DFT results

* hafnium zirconium copper silicide HfZrCuSi₄ (Cmcm), (101) slab: r²SCAN surface formation energy 1.89 J/m²
* TeSe₄ (Cc): r2SCAN+rVV10 ρ 4.58 g cm⁻³, ΔE vs. competing phases 117 meV/atom, atomization energy per atom 2.55 eV/atom
* TiGaAl₂ intermetallic (I4/mmm), (101) slab: r²SCAN E_vac − EF 4.52 eV
* copper magnesium indium telluride CuMgInTe₃ (C222₁): r2SCAN+rVV10 compression modulus 47 GPa
* calcium indium sulfide (Imma): r²SCAN ρ 3.90 g cm⁻³, ΔE vs. competing phases 45 meV/atom, atomization energy per atom 3.87 eV/atom; vs experiment: CaIn2S4 (spinel, Fd-3m): density = 4.1 g/cm³
* BeAl₂SiN₄(010) slab (Pc): r²SCAN semilocal ionisation potential IP = E_vac − EV 6.21 eV, electron affinity χ from a semilocal functional 0.47 eV
* cobalt nickel silicide CoNi₃Si₄ (P2₁/m): r²SCAN modulus of elasticity in shear 90 GPa, Young modulus 233 GPa
* tantalum niobium carbide Ta₂Nb₃C₄ (C2/m), dilute limit of Hf doping: r²SCAN dilute heat of solution of Hf -1.51 eV, heat of solution of hafnium at its solubility limit -0.02 eV, ΔV per Hf atom 1.9 Å^3
* bismuth indium gallium sulfide BiIn₂GaS₆ (P2₁/m), Scᵢ center: the study of a defect in DD-RSH-CAM (with r2SCAN+rVV10's lattice and size correction) DD-RSH-CAM depth of the defect's deepest level from the nearer band edge 0.98 eV
* HfIrCu intermetallic (Cmcm), (130) slab: r²SCAN E_vac − EF 4.20 eV
* strontium hafnium phosphide SrHfP₂ (R3̄m): r²SCAN net magnetization 0.00 μB/atom
* potassium zinc phosphide KZnP (P6₃/mmc): r²SCAN heat of formation -0.59 eV/atom